DFT-LDA gives stannite Cu₂CdGeTe₄ (+3% shear, axes [110] and [001]) a strain-induced change in total energy of 2.299 meV/atom and a shearing stress (τ) of 0.923 GPa.

SevenNet-0 (machine-learned potential) predicts that NbMo₃CN₃ [P3m1] ((0001)-plane biaxial strain: +2.4%, cell clamped out of plane) has a strain-induced change in total energy of 24.12 meV/atom and a mean in-plane normal stress in the tension-positive convention of 14.14 GPa.

HISS predicts that RuCo4Al5 [P4/mmm] has an electronic density of states near the Fermi level (within about 0.2 eV) of 0.127 states/eV per atom.

HSE06 hybrid DFT predicts that BiGaTe3 [R3m] has a computed energy gap of 0.0 eV.

MACE-MPA-0 (machine-learned potential) predicts that SrPd₃B [Imma] has a V/N of 19 Å³ per atom.

DFT-LDA predicts that FeCo₃Pt₂Ni₂ [P-4m2] (under an applied pressure of 4 GPa) has a net magnetization of 1.2 μB per atom.

PET-OMat-S (machine-learned potential) predicts that RbKCsP [P63mc] has an E_form of -0.1 eV atom⁻¹.

HSE06+D3(BJ) gives TaMo₂Se₄Te₂ [P3m1] a computed energy gap of 0.0 eV.

AM05 gives Zr₂Ir₂InAl [P-6m2] an electronic density of states near the Fermi level (within about 0.2 eV) of 0.557 states/eV per atom.

r2SCAN meta-GGA gives ScHfP2 [P4/mmm] an E_form of -1.6 eV atom⁻¹.

r2SCAN meta-GGA predicts that TiMoTaC₃ [P3m1] (under uniaxial strain of -3% in the [0001] direction) has a computed energy gap of 0.0 eV.

r2SCAN meta-GGA gives MgZrPd2 [P4/mmm] a V/N of 17 Å³ per atom.

PBEsol+DMFT gives CoPd₅ [P-6m2] ((0001)-plane biaxial strain: +1.6%, cell clamped out of plane) a long-time d-shell moment in the paramagnet (maximum over sites) of 1.896 Bohr magnetons and a maximum equal-time d-shell moment of 2.054 Bohr magnetons.

HSE06 hybrid DFT gives BaSiP₂O₈ [C2/m] ((001)-plane biaxial strain: -2.4%, cell clamped out of plane) a computed lowest direct band-gap energy E_dir of 7.621 eV, a strain-induced change in total energy of 15.48 meV/atom and a mean in-plane normal stress in the tension-positive convention of -8.044 GPa.

MGGAC gives HfPdFeGa [I-4m2] a net magnetization of 0.0 μB per atom.

PET-OMAD-S (machine-learned potential) gives InZr₄SnN₄ [Cm] a Voigt–Reuss–Hill shear modulus of 42.78 GPa, a VRH-averaged elastic modulus E of 114.9 GPa, a VRH Poisson's ratio of 0.343, a polycrystalline longitudinal elastic wave velocity v_l of 5.099 km/s, an aggregate shear-wave velocity V_S of 2.491 km/s and a Θ_D (elastic) of 332.2 K.

MS2 gives SrAlGeH [P3m1] a CBM effective mass of 0.33 mₑ.

r2SCAN meta-GGA predicts that Mg₄Bi₂O [I4/mmm] has a density ρ of 6.250 g/cc, an avg. NN distance r_NN of 2.415 Å, a lattice parameter along the a axis of 4.396 Å, a lattice constant c of 14.61 Å and an avg. 1NN shell distance (Mg site) of 2.195 Å.

DFT (PBEsol) predicts that Pd₃Ni₃GeSi₅ [P4mm] (under uniaxial strain of -3.6% in the [110] direction) has an electronic density of states near the Fermi level (within about 0.4 eV) of 0.301 states/eV per atom, a strain-induced change in total energy of 13.54 meV/atom and a σ_uniaxial (tensile > 0) of -9.127 GPa.

WC predicts that BaBiCuTe3 [Cmcm] (remark: doubtful: it includes the strain energy of another functional's geometry) has an E_form of -0.7 eV atom⁻¹.

BLYP predicts that YSc6InN8 [C2/m] has a computed lowest direct band-gap energy E_dir of 0.492 eV.

HSE06+D3(BJ) predicts that TiMo2TaS8 [P-6m2] has a computed energy gap of 0.0 eV.

DFT (PBEsol) predicts that FeBi₂F₈ [C2/m] (+1% (001) biaxial strain) has a V/N of 15 Å³ per atom.

HSE06 hybrid DFT gives Fe₂Al₂Si [P-3m1] an E_form of 0.3 eV atom⁻¹.